Computed values

amorphous Ga-Zn oxide (Ga:Zn = 1:2), H atom (of a hydroxyl; nearest O at 0.971 and 2.26 Å; its O has Zn at 2.02 Å (which has 4 O), Zn at 2.05 Å (5 O)) at an O vacancy holding two H (charge +2; as one H on metal and a hydroxyl; the missing O was bonded to 1 Ga and 3 Zn; nearest metals Ga at 1.9 Å, Zn at 1.9 Å, Zn at 2.1 Å, Zn at 2.8 Å and Zn at 3.3 Å) | LAK on r2SCAN geometries (remark: such values missed their lab check, which had only other elements; a learned potential made the glass) | ²H quadrupolar coupling constant (C_Q): 0.287 MHz | η (EFG): 0.01
amorphous mixed oxide of indium, gallium and zinc in the atomic proportions 3:1:1, H atom (neighbours Zn at 1.66 Å (which has 4 O), In at 2.01 Å (5 O); nearest O at 2.66 and 2.69 Å) at an O vacancy holding one H (charge -1; as H on metal; the missing O was bonded to 2 In and 2 Zn; nearest metals Zn at 2.0 Å, In at 2.3 Å, In at 2.4 Å, Ga at 2.5 Å and Zn at 2.6 Å) | HSE06 on r2SCAN geometries (remark: such values missed their lab check, which had only other elements; a learned potential made the glass; it may ionize in a larger cell; metals trap two of the electrons, and in HSE06 such forms are almost never as stable as charge +1) | ²H quadrupolar coupling constant (C_Q): 0.047 MHz | η (EFG): 0.53
amorphous In-Ga-Zn oxide (In:Ga:Zn = 1:1:2), H atom (of a hydroxyl; nearest O at 1.012 and 1.61 Å; its O has Ga at 1.87 Å (which has 4 O), Zn at 1.93 Å (4 O)) at interstitial H (charge +1; as a hydroxyl; nearest metals Zn at 2.3 Å, Ga at 2.4 Å, Ga at 2.7 Å, Zn at 2.9 Å and Zn at 3.1 Å) | HSE06 on r2SCAN geometries (remark: such values missed their lab check, which had only other elements; a learned potential made the glass; includes a lasting rearrangement of the glass) | ²H quadrupolar coupling constant (C_Q): 0.167 MHz | η (EFG): 0.10
amorphous mixed oxide of indium, gallium and zinc in the atomic proportions 1:3:2, H atom (of a hydroxyl; nearest O at 0.991 and 1.78 Å; its O has Ga at 2.05 Å (which has 5 O), In at 2.28 Å (5 O), In at 2.34 Å (6 O)) at interstitial H (charge +1; as a hydroxyl; nearest metals Ga at 2.4 Å, Zn at 2.6 Å, In at 2.6 Å, Ga at 2.7 Å and Zn at 2.9 Å) | DFT (r2SCAN) (remark: such values missed their lab check, which had only other elements; a learned potential made the glass) | ²H quadrupolar coupling constant (C_Q): 0.216 MHz | η (EFG): 0.10
amorphous InGaZnO4 with a low mass density of 4.75 g cm⁻³, H atom (neighbours Ga at 1.63 Å (which has 3 O), In at 2.25 Å (5 O); nearest O at 2.64 and 2.67 Å) at an O vacancy holding one H (charge +1; as H on metal; the missing O was bonded to 2 Ga and 1 Zn; nearest metals Zn at 2.0 Å, Ga at 2.5 Å, Ga at 3.3 Å, In at 3.6 Å and In at 3.7 Å) | HSE06 on r2SCAN geometries (remark: such values missed their lab check, which had only other elements; a learned potential made the glass; includes a lasting rearrangement of the glass) | ²H quadrupolar coupling constant (C_Q): 0.054 MHz | η (EFG): 0.36
amorphous form of In2O3, H atom (neighbours In at 1.82 Å (which has 4 O), In at 2.03 Å (5 O); nearest O at 2.37 and 2.47 Å) at interstitial H (charge -1; as H on metal; nearest metals In at 1.8 Å, In at 2.0 Å, In at 2.5 Å, In at 3.3 Å and In at 3.7 Å) | DFT (r2SCAN) (remark: such values missed their lab check, which had only other elements; a learned potential made the glass; usually not the lowest form at this charge) | ²H quadrupolar coupling constant (C_Q): 0.049 MHz | η (EFG): 0.49
amorphous mixed oxide of indium, gallium and zinc in the atomic proportions 2:3:1, H atom (of a hydroxyl; nearest O at 0.985 and 1.95 Å; its O has Ga at 2.02 Å (which has 5 O), Ga at 2.06 Å (5 O), Zn at 2.06 Å (5 O)) at interstitial H (charge +1; as a hydroxyl; nearest metals Ga at 2.6 Å, Zn at 2.6 Å, Ga at 2.6 Å, Ga at 2.9 Å and Ga at 3.3 Å) | HSE06 on r2SCAN geometries (remark: such values missed their lab check, which had only other elements; a learned potential made the glass) | ²H quadrupolar coupling constant (C_Q): 0.238 MHz | η (EFG): 0.03
amorphous Ga2O3, H atom (neighbours Ga at 1.72 Å (which has 5 O), Ga at 1.75 Å (4 O); nearest O at 2.35 and 2.43 Å) at interstitial H (charge -1; as H on metal; nearest metals Ga at 1.7 Å, Ga at 1.8 Å, Ga at 2.6 Å, Ga at 3.2 Å and Ga at 3.4 Å) | HSE06 on r2SCAN geometries (remark: such values missed their lab check, which had only other elements; a learned potential made the glass; usually not the lowest form at this charge) | ²H quadrupolar coupling constant (C_Q): -0.045 MHz | η (EFG): 0.85
amorphous mixed oxide of indium, gallium and zinc in the atomic proportions 5:1:3, H atom (neighbours Zn at 1.66 Å (which has 4 O), Ga at 1.70 Å (4 O); nearest O at 2.38 and 2.48 Å) at interstitial H (charge -1; as H on metal; nearest metals Zn at 1.7 Å, Ga at 1.7 Å, Zn at 2.8 Å, Zn at 2.9 Å and Ga at 3.1 Å) | HSE06 on r2SCAN geometries (remark: such values missed their lab check, which had only other elements; a learned potential made the glass; usually not the lowest form at this charge; includes a lasting rearrangement of the glass) | ²H quadrupolar coupling constant (C_Q): 0.074 MHz | η (EFG): 0.34
amorphous mixed oxide of indium, gallium and zinc in the atomic proportions 1:4:1, H atom (neighbours Zn at 1.72 Å (which has 3 O), In at 1.90 Å (4 O); nearest O at 2.67 and 2.91 Å) at an O vacancy holding one H (charge +1; as H on metal; the missing O was bonded to 1 In and 2 Ga; nearest metals Zn at 2.0 Å, In at 2.3 Å, Ga at 2.7 Å, Ga at 3.1 Å and Ga at 3.4 Å) | HSE06 on r2SCAN geometries (remark: such values missed their lab check, which had only other elements; a learned potential made the glass; includes a lasting rearrangement of the glass) | ²H quadrupolar coupling constant (C_Q): 0.053 MHz | η (EFG): 0.46
amorphous In-Zn oxide (In:Zn = 1:5), H atom (neighbours Zn at 1.64 Å (which has 3 O), Zn at 1.71 Å (3 O); nearest O at 2.54 and 2.58 Å) at interstitial H (charge -1; as H on metal; nearest metals Zn at 1.6 Å, Zn at 1.7 Å, Zn at 2.4 Å, Zn at 2.6 Å and Zn at 3.1 Å) | DFT (r2SCAN) (remark: such values missed their lab check, which had only other elements; a learned potential made the glass; usually not the lowest form at this charge) | ²H quadrupolar coupling constant (C_Q): 0.077 MHz | η (EFG): 0.10
amorphous mixed oxide of indium, gallium and zinc in the atomic proportions 10:1:1, H atom (of a hydroxyl; nearest O at 0.994 and 1.68 Å; its O has Zn at 1.98 Å (which has 5 O), Zn at 2.11 Å (4 O), In at 2.28 Å (5 O)) at an O vacancy holding two H (charge +2; as one H on metal and a hydroxyl; the missing O was bonded to 2 In, 1 Ga and 1 Zn; nearest metals In at 2.1 Å, Zn at 2.2 Å, In at 2.2 Å, Ga at 2.4 Å and Ga at 3.7 Å) | DFT (r2SCAN) (remark: such values missed their lab check, which had only other elements; a learned potential made the glass) | ²H quadrupolar coupling constant (C_Q): 0.207 MHz | η (EFG): 0.04
amorphous mixed oxide of indium, gallium and zinc in the atomic proportions 2:1:1, H atom (of a hydroxyl; nearest O at 0.980 and 2.06 Å; its O has In at 2.16 Å (which has 5 O), In at 2.22 Å (6 O)) at interstitial H (charge +1; as a hydroxyl; nearest metals Zn at 2.5 Å, In at 2.6 Å, In at 2.7 Å, In at 2.9 Å and In at 3.2 Å) | HSE06 on r2SCAN geometries (remark: such values missed their lab check, which had only other elements; a learned potential made the glass) | ²H quadrupolar coupling constant (C_Q): 0.257 MHz | η (EFG): 0.03
In-Ga-O in the amorphous phase (In:Ga at. ratio 1:1), H atom (of a hydroxyl; nearest O at 0.982 and 1.73 Å; its O has Ga at 2.04 Å (which has 5 O), In at 2.09 Å (6 O)) at interstitial H (charge +1; as a hydroxyl; nearest metals In at 2.7 Å, Ga at 2.7 Å, In at 2.7 Å, Ga at 2.8 Å and In at 2.9 Å) | LAK on r2SCAN geometries (remark: such values missed their lab check, which had only other elements; a learned potential made the glass; includes a lasting rearrangement of the glass) | ²H quadrupolar coupling constant (C_Q): 0.233 MHz | η (EFG): 0.06
amorphous Ga-Zn oxide (Ga:Zn = 1:5), H atom (neighbours Zn at 1.65 Å (which has 3 O), Zn at 1.80 Å (3 O); nearest O at 2.51 and 2.60 Å) at interstitial H (charge -1; as H on metal; nearest metals Zn at 1.6 Å, Zn at 1.8 Å, Zn at 2.6 Å, Ga at 2.9 Å and Zn at 3.2 Å) | LAK on r2SCAN geometries (remark: such values missed their lab check, which had only other elements; a learned potential made the glass; usually not the lowest form at this charge) | ²H quadrupolar coupling constant (C_Q): 0.076 MHz | η (EFG): 0.12
In-Zn-O in the amorphous phase (In:Zn at. ratio 1:1), H atom (neighbours In at 1.96 Å (which has 5 O), In at 2.01 Å (5 O), In at 2.39 Å (5 O); nearest O at 2.57 and 2.76 Å) at an O vacancy holding two H (charge +2; as one H on metal and a hydroxyl; the missing O was bonded to 4 In; nearest metals In at 2.0 Å, In at 2.1 Å, In at 2.4 Å, In at 2.6 Å and In at 3.5 Å) | LAK on r2SCAN geometries (remark: such values missed their lab check, which had only other elements; a learned potential made the glass) | ²H quadrupolar coupling constant (C_Q): 0.047 MHz | η (EFG): 0.34
amorphous In-Ga-Zn oxide (In:Ga:Zn = 3:1:2), H atom (of a hydroxyl; nearest O at 0.999 and 1.64 Å; its O has In at 2.21 Å (which has 6 O), In at 2.21 Å (5 O), In at 2.21 Å (6 O)) at interstitial H (charge +1; as a hydroxyl; nearest metals Ga at 2.4 Å, In at 2.6 Å, In at 2.6 Å, Zn at 2.7 Å and In at 2.8 Å) | HSE06 on r2SCAN geometries (remark: such values missed their lab check, which had only other elements; a learned potential made the glass) | ²H quadrupolar coupling constant (C_Q): 0.193 MHz | η (EFG): 0.06
In-Ga-O in the amorphous phase (In:Ga at. ratio 1:2), H atom (neighbours In at 1.90 Å (which has 6 O), In at 1.98 Å (4 O), In at 2.45 Å (5 O); nearest O at 2.39 and 2.57 Å) at an O vacancy holding one H (charge +1; as H on metal; the missing O was bonded to 4 In; nearest metals In at 2.1 Å, In at 2.2 Å, In at 2.3 Å, Ga at 3.3 Å and In at 3.6 Å) | DFT (r2SCAN) (remark: such values missed their lab check, which had only other elements; a learned potential made the glass) | ²H quadrupolar coupling constant (C_Q): 0.050 MHz | η (EFG): 0.20
In-Ga-O in the amorphous phase (In:Ga at. ratio 3:1), H atom (of a hydroxyl; nearest O at 0.977 and 2.23 Å; its O has In at 2.20 Å (which has 6 O), In at 2.27 Å (6 O), In at 2.37 Å (5 O)) at interstitial H (charge +1; as a hydroxyl; nearest metals In at 2.5 Å, In at 2.7 Å, In at 2.7 Å, In at 2.9 Å and In at 3.2 Å) | LAK on r2SCAN geometries (remark: such values missed their lab check, which had only other elements; a learned potential made the glass) | ²H quadrupolar coupling constant (C_Q): 0.262 MHz | η (EFG): 0.05
amorphous mixed oxide of indium, gallium and zinc in the atomic proportions 1:1:4, H atom (neighbours Zn at 1.63 Å (which has 3 O), Zn at 1.98 Å (4 O); nearest O at 2.72 and 2.72 Å) at interstitial H (charge -1; as H on metal; nearest metals Zn at 1.6 Å, Zn at 2.0 Å, Zn at 2.5 Å, Zn at 2.7 Å and Zn at 3.1 Å) | DFT (r2SCAN) (remark: such values missed their lab check, which had only other elements; a learned potential made the glass; usually not the lowest form at this charge) | ²H quadrupolar coupling constant (C_Q): 0.053 MHz | η (EFG): 0.30
amorphous mixed oxide of indium, gallium and zinc in the atomic proportions 1:3:6, H atom (neighbours Zn at 1.64 Å (which has 4 O), Zn at 1.69 Å (3 O); nearest O at 2.72 and 2.73 Å) at interstitial H (charge -1; as H on metal; nearest metals Zn at 1.6 Å, Zn at 1.7 Å, Zn at 2.7 Å, Zn at 3.0 Å and Zn at 3.0 Å) | HSE06 on r2SCAN geometries (remark: such values missed their lab check, which had only other elements; a learned potential made the glass; usually not the lowest form at this charge; the sign means little, as η is near 1) | ²H quadrupolar coupling constant (C_Q): 0.048 MHz | η (EFG): 0.94
amorphous mixed oxide of indium, gallium and zinc in the atomic proportions 4:2:3, H atom (neighbours Ga at 1.60 Å (which has 3 O), Zn at 2.04 Å (3 O); nearest O at 2.65 and 2.77 Å) at an O vacancy holding one H (charge -1; as H on metal; the missing O was bonded to 1 In, 1 Ga and 2 Zn; nearest metals Ga at 1.7 Å, Zn at 2.1 Å, In at 2.5 Å, Zn at 2.9 Å and Zn at 3.5 Å) | LAK on r2SCAN geometries (remark: such values missed their lab check, which had only other elements; a learned potential made the glass; it may ionize in a larger cell; metals trap two of the electrons, and in HSE06 such forms are almost never as stable as charge +1) | ²H quadrupolar coupling constant (C_Q): 0.069 MHz | η (EFG): 0.19
amorphous In-Ga-Zn oxide (In:Ga:Zn = 4:1:1), H atom (neighbours Zn at 1.61 Å (which has 3 O), In at 1.82 Å (4 O); nearest O at 2.25 and 2.49 Å) at interstitial H (charge -1; as H on metal; nearest metals Zn at 1.6 Å, In at 1.8 Å, In at 3.0 Å, Ga at 3.2 Å and In at 3.2 Å) | LAK on r2SCAN geometries (remark: such values missed their lab check, which had only other elements; a learned potential made the glass; usually not the lowest form at this charge) | ²H quadrupolar coupling constant (C_Q): 0.064 MHz | η (EFG): 0.63